DFT results

According to DFT-r2SCAN, W3Rh2Pt (space group P4/mmm) has a density of 17.77 g/cm³, a mean distance to the nearest neighbour of 2.729 Å, a lattice constant a of 2.729 Å, a lattice constant c of 11.96 Å and a mean distance from the W site to its 12 nearest neighbours of 2.759 Å.
According to DFT-r2SCAN, Ca2MgTe3 (space group P-3m1) has a density of 4.434 g/cm³, a mean distance to the nearest neighbour of 3.093 Å, a lattice constant a of 4.408 Å, a lattice constant c of 10.85 Å and a mean distance from the Te site to its 6 nearest neighbours of 3.123 Å.
According to DFT-HSE06, NaInS2 (space group P3m1) has a density of 3.617 g/cm³, a mean distance to the nearest neighbour of 2.647 Å, a lattice constant a of 3.859 Å, a lattice constant c of 7.190 Å and a mean distance from the Na site to its 4 nearest neighbours of 2.746 Å.
According to DFT-r2SCAN, ordered In0.5Ga0.25Al0.25P (space group Amm2) has a density of 4.075 g/cm³, a mean distance to the nearest neighbour of 2.426 Å, a lattice constant a of 4.011 Å, a lattice constant b of 8.018 Å, a lattice constant c of 11.41 Å and a mean distance from the P site to its 4 nearest neighbours of 2.463 Å.
According to DFT-r2SCAN, TaNbMn (space group Ima2) has a density of 11.46 g/cm³, a mean distance to the nearest neighbour of 2.558 Å, a lattice constant a of 5.149 Å, a lattice constant b of 6.063 Å, a lattice constant c of 6.102 Å and a mean distance from Nb to its 15 nearest neighbours of 3.006 Å.
At the DFT-HSE06 level, ScCuSe2 (space group R-3m) shows a density of 4.365 g/cm³, a mean distance to the nearest neighbour of 2.377 Å, a lattice constant a of 3.972 Å, a lattice constant c of 22.25 Å and a mean distance from the Sc site to its 6 nearest neighbours of 2.710 Å. As measured, ScCuSe2 (trigonal, P-3) has a density of 5.39 g/cm³ (X-ray).
According to DFT-r2SCAN, Mg2Zn2SnWO8 (space group C2/m) has a density of 6.316 g/cm³, a mean distance to the nearest neighbour of 1.984 Å, a lattice constant a of 10.50 Å, a lattice constant b of 6.015 Å, a lattice constant c of 6.343 Å and a β of the conventional cell of 126.8 °.
According to DFT-r2SCAN, RuRh2Zn (space group I-4m2) has a density of 11.40 g/cm³, a mean distance to the nearest neighbour of 2.649 Å, a lattice constant a of 3.746 Å, a lattice constant c of 7.729 Å and a mean distance from the Ru site to its 12 nearest neighbours of 2.677 Å.
At the DFT-r2SCAN level, ordered Ti0.5Zr0.5Si (space group C2/m) shows a density of 4.959 g/cm³, a mean distance to the nearest neighbour of 2.697 Å, a lattice constant a of 5.835 Å, a lattice constant b of 7.700 Å, a lattice constant c of 2.955 Å and a β of the conventional cell of 99.95 °.
At the DFT-r2SCAN level, Mg4O3F2 (space group C2/m) shows a density of 3.277 g/cm³, a mean distance to the nearest neighbour of 2.037 Å, a lattice constant a of 9.973 Å, a lattice constant b of 2.957 Å, a lattice constant c of 7.469 Å and a β of the conventional cell of 122.5 °.
At the DFT-r2SCAN level, MgGeSe2 (space group R-3m) shows a density of 4.879 g/cm³, a mean distance to the nearest neighbour of 2.771 Å, a lattice constant a of 3.947 Å, a lattice constant c of 19.29 Å and a mean distance from the Se site to its 6 nearest neighbours of 2.789 Å.
According to DFT-r2SCAN, NaLi2Nb3O6 (space group Cm) has a density of 5.604 g/cm³, a mean distance to the nearest neighbour of 2.126 Å, a lattice constant a of 5.057 Å, a lattice constant b of 8.758 Å, a lattice constant c of 5.759 Å and a β of the conventional cell of 107.0 °.
At the DFT-r2SCAN level, MoGe (space group P4/nmm) shows a density of 9.253 g/cm³, a mean distance to the nearest neighbour of 2.633 Å, a lattice constant a of 3.270 Å, a lattice constant c of 5.658 Å and a mean distance from the Ge site to its 14 nearest neighbours of 2.885 Å.
According to r2SCAN+D3(BJ), CS2 (space group R-3c) has a density of 1.607 g/cm³, a mean distance to the nearest neighbour of 1.551 Å, a lattice constant a of 11.98 Å, a lattice constant c of 15.20 Å and a mean distance from the S site to its first shell of neighbours of 1.551 Å. In experiments on CS2 (Cmce), the density is 1.554 g/cm³.
According to DFT-r2SCAN, InGa4AsBi4 (space group R3m) has a density of 6.902 g/cm³, a mean distance to the nearest neighbour of 2.686 Å, a lattice constant a of 4.453 Å, a lattice constant c of 54.84 Å and a mean distance from the Bi site to its 4 nearest neighbours of 2.768 Å.
According to DFT-r2SCAN, Cd3HgO4 (space group Pm-3m) has a density of 9.340 g/cm³, a mean distance to the nearest neighbour of 2.374 Å, a lattice constant a of 4.748 Å, a mean distance from Cd to its 6 nearest neighbours of 2.374 Å and a mean distance from Hg to its 6 nearest neighbours of 2.374 Å.